Simulation summary

ωB97M-V//ωB97X-D3(BJ) gives gaseous GaMe2(NEt2) (name: (diethylamido)dimethylgallium) a contribution of nitrogen 2p atomic orbitals to the molecular orbital that loses an electron on vertical ionization of 71 %, a contribution of carbon 2p atomic orbitals to the molecular orbital that loses an electron on vertical ionization of 11 %, a contribution of hydrogen 1s atomic orbitals to the molecular orbital that loses an electron on vertical ionization of 8 %, a contribution of gallium 4p atomic orbitals to the molecular orbital that loses an electron on vertical ionization of 6 % and a root-mean-square radius of the orbital emptied on vertical ionisation of 1.6 Å.
LC-ωPBE-D3(BJ)/SMD//B3LYP-D4 gives aqueous-phase Ti–O bond breaking by the HF2⁻ anion in titanium silicate modeled by the Ti(OH)3-OSi(OH)3 cluster (3 further explicit waters, etchant at 1 mol/L, a path on which the metal first binds the new group) (remark: this method missed its lab check; the change with temperature is unreliable; the metal has fewer neighbors than in many solids, so may react far more easily than its film; the metal may hold too few waters; ωB97M-V's barriers on metals are below measured ones; forms with a further bridge, which can be much lower, were left out) a log10 of the per-bond transition state theory rate in s⁻¹ at 80 °C in 1 M etchant of 5.3.
ωB97M-V//ωB97X-D3(BJ) predicts that the reactant complex of the gas-phase oxygen transfer MoI4 + N2O → MoOI4 + N2 (triplet) (remark: not checked against measurements) has a 298 K enthalpy referenced to the isolated reactants of -8.1 kJ mol⁻¹.
a collision-limit estimate on PBE0-D3(BJ) gives the gas-phase reaction SnCl(NH2)3 → SnCl(NH2)2 + NH2 (remark: not checked against measurements) a log10 of the upper-bound first-order rate constant (s⁻¹) in the high-pressure limit at 200 °C of -13.0, a log10 of the upper-bound first-order rate constant (s⁻¹) in the high-pressure limit at 300 °C of -7.5 and a log10 of the upper-bound first-order rate constant (s⁻¹) in the high-pressure limit at 400 °C of -3.6.
r2SCAN + T-matrix and Boltzmann transport predicts that Ir on Al's site in wurtzite AlN in P63mc (charge +2, no free-carrier scattering, 1e20 defects/cm³, averaged over directions) (remark: this method missed its lab check on dopants that give free carriers; the defect's scattering is probably a little low) has a κ_L reduction at 300 K of 71 % and a thermal resistivity increment ΔW (300 K) of 7.1 m K/kW.
transition-state theory on rev-vdW-DF2//r2SCAN+rVV10 predicts that the reaction Ru(C6H6)(chd) → Ru(chd)* + C6H6* (Ru(C6H6)(chd) = (benzene)(1,3-cyclohexadiene)ruthenium) at a full inhibitor layer of bis(dimethylamino)dimethylsilane (bound by SiMe2(NMe2)2 → SiC4H12N* + C2H6N*; 1.1 per nm²), less one molecule per cell, on clean TiN (100) facet (1.78 nm² cell, gas at 10 Pa) (remark: not checked against measurements; a by-product's leaving isn't counted; from a constrained structure, not a true saddle; with estimated vibrations) has a log10 of the net rate per site in s⁻¹ at 150 °C, for this reaction in the absence of competing ones of 1.3, a log10 of the net rate per site in s⁻¹ at 250 °C, for this reaction in the absence of competing ones of 0.9 and a log10 of the net rate per site in s⁻¹ at 350 °C, for this reaction in the absence of competing ones of -0.2.
ωB97M-V/SMD//B3LYP-D4 predicts that the aqueous cleavage of the Si-O bond of Si(OH)3-OSi(OH)3 (a cluster model of SiO2) by F⁻ (3 further explicit waters, etchant at 1 mol/L, associative path) (remark: this method missed its lab check) has a largest free energy barrier at 25 °C measured from the reactants or any preceding minimum of 54.3 kJ mol⁻¹, a log10 of the per-bond transition state theory rate in s⁻¹ at 25 °C in 1 M etchant of 3.3 and an Eyring log(k_2/M⁻¹ s⁻¹) per bond at 25 °C and infinite dilution of 4.1.
GGA-PBEsol predicts that C in Fd-3m (in shear on (110) along [1-10], other stresses relaxed) has a true shear stress τ at γ = 1.4% of 6.51 GPa, a true shear stress τ at γ = 3.5% of 16.3 GPa, a true shear stress τ at γ = 7% of 32.3 GPa, a true shear stress τ at γ = 10.5% of 48.1 GPa, a true shear stress τ at γ = 14% of 63.3 GPa and a true shear stress τ at γ = 17.5% of 77.9 GPa.
harmonic transition-state theory on rev-vdW-DF2 predicts that SiCl2F(ads) → SiClF(ads) + Cl(ads) on Ni-terminated δ-Ni2Si(100) (axes b < a < c) (remark: this method missed its lab check on barriers; only an estimate, as no saddle converged) has a log10 of the forward rate constant in s⁻¹ at 200 °C of 9.7, a log10 of the forward rate constant in s⁻¹ at 300 °C of 10.2, a log10 of the forward rate constant in s⁻¹ at 400 °C of 10.5 and a log10 of the backward rate constant in site⁻¹ s⁻¹ at 300 °C and unit coverages of 8.7.
r2SCAN+rVV10 gives the reaction Si-N + H2O → Si-OH + H-N of one molecule with one Si-N bond in Si-rich a-SiN:H with 13 at.% H (Si52N56H16 model) (at one 1.73 Å bond picked as typical, with the attacked Si bonded to 1 H, 2 N and 1 Si, and the leaving N to 3 Si at angles of 108° and 127° to the bond, with the molecule beside it, before it reacts) (remark: the glass is a bond-switching model; other bonds change too) a Bader charge on Si at the site of attack of 1.89 e, a partial charge (Bader) on the leaving N of -2.33 e, an atoms-in-molecules (AIM) net charge of the molecule's oxygen of -1.32 e and a Bader charge on the transferred H atom of 0.63 e.
detailed balance with unit sticking on r2SCAN+rVV10//rev-vdW-DF2 predicts that Al(CH3CH(CH2)CH3)2Br adsorbed on Al-terminated Al3Ta(110) (remark: the same calculation in rev-vdW-DF2 missed its lab check on binding energies; some starts fell apart, so it may be short-lived) has a log10(k_d/s⁻¹) for desorption at 200 °C of -0.3, a log10(k_d/s⁻¹) for desorption at 300 °C of 3.0 and a log10(k_d/s⁻¹) for desorption at 400 °C of 5.4.
GGA-PBEsol predicts that the Al3Sc(111)/Ru(0001) coincidence interface containing interstitial fluorine (one solute atom per 0.87 nm², matched at 3:13 surface cells, rotated by 16.1°, Ru strained by 2.7% and 2.7%) (remark: the same calculation in r2SCAN missed its lab check; an idealized interface, with no sites tried inside the Ru; the conductor would break within itself first) has a Rice-Wang embrittlement energy per solute atom, signed negative for embrittlers and positive for cohesion enhancers, solute ending up on the Ru fracture surface of -0.38 eV.
PBE0-D3(BJ) on r2SCAN+rVV10 geometries gives the reaction Hf-O + HBr → Hf-Br + H-O of one molecule with one Hf-O bond in a-HfO2 (at one 2.26 Å bond picked as typical, with the attacked Hf bonded to 7 O, and the leaving O to 4 Hf at angles of 103°, 114° and 137° to the bond) (remark: the same calculation in r2SCAN+rVV10 missed its lab check on reaction energies; a learned potential made the glass; other bonds change too; the search is unsure in glasses with a metal; the molecule falls apart with no barrier; includes a lasting rearrangement of the glass) a ΔE_r with respect to the isolated gas molecule and the empty glass host (exothermic if < 0) of 2.34 eV.
r²SCAN gives diffusion of Al-site Ru via Al vacancies in aluminium in Fm-3m, cubic (path: the lowest for long-range travel) (remark: a rival form or path lies close; the same calculation in PBEsol missed its lab check) an activation volume for migration (positive when the barrier increases with pressure) of 7.8 Å3, a dE_m/dε for in-plane biaxial strain, (111) plane (ε > 0 in tension, min. over orientations) of -70 meV/%, a dE_m/dε for in-plane biaxial strain, (111) plane (ε > 0 in tension, max. over orientations) of -37 meV/%, a lowest (signed) strain coefficient of the migration energy among orientations, under uniaxial tension along [100] of -53 meV/% and a maximum strain derivative of the migration barrier over orientations, uniaxial stress along [100] (tensile strain positive) of 3 meV/%.
transition-state theory on rev-vdW-DF2//r2SCAN+rVV10 gives the reaction OH* + triazole → C2H2N3* + H2O (triazole = 1,2,4-triazole) on OH-terminated amorphous Al2O3 (7.2 OH nm⁻²) (1.11 nm² cell, gas at 10 Pa) (remark: not checked against measurements; one patch of a glass that a learned potential made; other bonds change too; the slab has a lower form) an E_a for desorption of the gaseous product (Arrhenius, 250 °C) of 0.57 eV and a decadic logarithm of the rate constant for release of the gaseous product from the surface in s⁻¹ at 250 °C of 11.3.
transition-state theory on HSE06-D3(BJ)//r2SCAN+rVV10 gives the reaction C6H6N* + H* → aniline at a full inhibitor layer of aniline (bound by aniline + OH* → C6H6N* + H2O; 4.3 per nm²) on OH-terminated amorphous InGaZnO4 (6.9 OH nm⁻²) (1.16 nm² cell) (remark: r2SCAN+rVV10 missed its lab check on layers' densities and losses; one patch of a glass that a learned potential made; the slab has a lower form) a forward Arrhenius activation energy at 250 °C of 1.50 eV, a log10(k_f/s⁻¹) at 250 °C of -1.1, a lg(k_rev/s⁻¹), T = 250 °C of 3.7, an E_a for desorption of the gaseous product (Arrhenius, 250 °C) of 0.88 eV and a decadic logarithm of the rate constant for release of the gaseous product from the surface in s⁻¹ at 250 °C of 9.7.
ωB97X-D3(BJ) predicts that gaseous Nb(OEt)⁻ (quartet, anion of: ethoxoniobium) has a zero-point energy correction of 1.882 eV.
r2SCAN+rVV10 gives a cubic ZnO (110) slab model (rock salt, Fm-3m, 16 cation layers, no substrate) (bare) (remark: not checked against measurements; the k-mesh can miss a band edge) a two-surface average ionization energy (IE) of 5.30 eV, a χ (mean of both faces) of 4.66 eV and a calculated electronic band gap (counting any surface states) of 0.64 eV.
scalar-relativistic PBE0 gives the P + Mn system (two neutral atoms in free space) (lowest electronic state found, spin-unrestricted) (remark: unlike r2SCAN's) an excess of α over β electrons at an interatomic distance of 1 Å of 2, an excess of α over β electrons at an interatomic distance of 1.2 Å of 4, an excess of α over β electrons at an interatomic distance of 1.5 Å of 2 and an excess of α over β electrons at an interatomic distance of 1.6 Å of 2.
ωB97M-V/SMD//B3LYP-D4 with 12 explicit outer waters gives [Cu(C3H3O4)(H2O)2] = [Cu(C3H2O4)(H2O)2]⁻ + H⁺ in aqueous solution (ligand, in any protonation state: malonate) (remark: this method missed its lab check; the method's mean absolute error on like measurements is 1.6 log units) an acid dissociation exponent at 25 °C of 1.9 and a Δ_rG° at 25 °C of 11.0 kJ mol⁻¹.
HSE predicts that H_i at the Si3N4/Al0.25Ga0.75N interface for both polarities of Al0.25Ga0.75N (5.0 Å into the amorphous Si3N4 from interface 1, the metal face, (0001), of Al0.25Ga0.75N against Si3N4, bonded to 1 N at charge +1, bonded to 1 Si at charge -1) (remark: one site in one model; one charge is only metastable; its depth differs with its charge; this method missed its lab check) has a (+1/0) charge transition level above the VBM of Al0.25Ga0.75N of 4.87 eV, a depth of the (+1/0) level below the Al0.25Ga0.75N conduction band minimum of -1.15 eV, a thermodynamic transition level ε(+1/0) relative to the valence band maximum of amorphous Si3N4 of 4.33 eV and a thermodynamic transition level (+1/0), energy below the conduction band minimum of amorphous Si3N4 of 0.11 eV.
LAK + Landauer transport gives the bcc W(110) / 12.3 F atoms per nm² / bcc W(110) junction (listed from the bottom up, close-packed rows parallel) (remark: the same calculation in r2SCAN missed its lab check on sharp joins of pure metals; an idealized interface) an areal resistance of 3.54 fΩ m², an electron reflection coefficient R (mean) of 71.1 % and a G/A (Landauer) of 0.2010 ×10¹⁵ S/m².
DD-PBE0 on HSE06 geometries gives the P-H pair (P_N–H_i) in wurtzite gallium mononitride in P63mc, hexagonal (charge 0, spin 1/2, about Cs symmetry, nucleus: H with 1 P at 1.69 Å, part of the defect and with the most spin) (remark: this charge is never the stable one) an A_iso(¹H) of 684 MHz, a ¹H dipolar hyperfine coupling T (A∥ = a_iso + 2T) of 2.02 MHz and a spin density integrated over the atom's Voronoi cell of 0.353 electrons.
ωB97M(2)//PBE0-D3(BJ) predicts that the gas-phase reaction Zn(Me-amd)2 + H2O → Zn(OH)(Me-amd) + HMe-amd (Me-amd: N,N'-dimethylacetamidinato) (remark: not checked against measurements) has a heat of reaction at 298 K (ΔH, negative if exothermic) of 38.8 kJ mol⁻¹.
r2SCAN+rVV10 predicts that the reaction CBr4(g) → CBr3* + Br* (dissociative adsorption; CBr3 goes to the As atom and Br to the Ga atom) at the two atoms of one dimer (bare Ga and bare As) on (001)-oriented GaAs with a clean c(4×4)α surface (the dimer is the middle one of its block, 1.28 nm² cell) has a r(C-As), bond formed, in the product geometry of 2.01 Å and a r(Br-Ga), bond formed, in the product geometry of 2.30 Å.
r²SCAN predicts that an O atom (bonded to 2 In and 2 Zn; 2.43 Å from the defect) at an O vacancy holding two H (charge 0; as two H on metals; the missing O was bonded to 2 In and 2 Zn; nearest metals Zn at 2.0 Å, In at 2.1 Å, In at 2.2 Å, Zn at 2.5 Å and Zn at 3.4 Å) in amorphous 2:1:1 indium-gallium-zinc oxide (remark: not checked against measurements; a learned potential made the glass; with the core hole its sign may differ) has an O 1s binding energy shift in the initial-state approximation, relative to the O mean in the pristine film of 0.61 eV and a ΔE_B(O 1s, initial state) with respect to the same site in the defect-free cell of 0.33 eV.
HSE gives Ca-Zr co-doped wurtzite AlN with 4.17% Ca and 4.17% Zr on the cation sites (stress-free, one quasi-random Al44Ca2Zr2N48 cell, single domain) (remark: the same calculation in r2SCAN+rVV10 missed its lab check) a piezoelectric coefficient d33 of 7.6 pm/V, a piezoelectric coefficient d31 of -3.0 pm/V, a piezoelectric coefficient d15 of -3.0 pm/V and a piezoelectric strain coefficient d33,f of a laterally clamped film, along c of 5.41 pm/V.
r2SCAN with a full core hole gives an O atom (neighbours Ga at 1.81 Å (which has 4 O), Ga at 1.87 Å (4 O), Zn at 1.95 Å (4 O)) in amorphous 4:1:1 indium-gallium-zinc oxide (defect-free, quenched sample 2, 1 eV broadening, energy scale calibrated to ZnO's measured peak) (remark: such values missed their lab check; a learned potential made the glass) an O K-edge onset energy (σ = 0.25 Mb) of 532.75 eV, a centroid energy of the O K-edge absorption spectrum between 528 and 548 eV of 538.71 eV and an O K-edge absorption peak energy (single peak) of 536.5 eV.
harmonic transition-state theory on r2SCAN+rVV10//rev-vdW-DF2 gives SiHOCH(CH2N(CH3)2)(CH3)* → SiH* + dmap* on the Ni/Si-terminated NiSi(111) surface (dmap: 1-dimethylamino-2-propoxide) (remark: the same calculation in rev-vdW-DF2 missed its lab check on barriers; the saddle has no imaginary mode on a rigid slab; the barrier may be too low, as DFT didn't follow the whole path) a log10 of the backward rate constant in site⁻¹ s⁻¹ at 300 °C and unit coverages of 2.8.
r2SCAN on r2SCAN+rVV10 geometries predicts that a C atom (bonded to 2 H and 2 C; one of 3 alike) of gaseous tris(ethylcyclopentadienyl)yttrium (Y(EtCp)3) (isolated molecule) has a ground-state partial charge on C from Bader analysis of 0.03 e and a Bader charge on core-ionised C, counting the hole's positive charge of -1.09 e.
HSE gives a Si atom (bonded to 2 O at 1.65 to 1.68 Å and 2 Si at 2.42 to 2.61 Å; 2.5 Å from the defect's centre; 0.1 Å into the Si from the interface) at a Si vacancy (charge -1; spin moment 1 μB; 1.8 Å into the Si from the interface) in a stack of Si4O5N2 film on the Si(001) substrate (remark: one small model of the interface) a ground-state IAO charge of Si of 0.99 e.
LAK on r2SCAN geometries gives an O atom (bonded to 4 In at 2.15 to 2.39 Å) in amorphous 5:1:3 indium-gallium-zinc oxide (defect-free, quenched sample 4) (remark: such values missed their lab check; a learned potential made the glass; the sign means little, as η is near 1) a ¹⁷O C_Q of -2.35 MHz.